Simulation summary

When a 2-atom tantalum cluster supported on bare β-Si3N4(0001) (most stable of the structures adsorbed flat) is calculated with r2SCAN+rVV10 (remark: the surface is metastable, as it has a lower form; the flat form isn't level), the minimum intra-cluster Ta-Ta bond length is 2.54 Å, the min. distance to a surface nitrogen atom is 1.94 Å, the cluster net charge from Bader analysis is 2.28 e, the Hirshfeld-partitioned net spin moment on the supported cluster is 0.0 μ_B and the cluster–support adhesion energy, E_adh (gas-phase cluster fixed in the adsorbed geometry as reference, positive for binding) is 12.01 eV.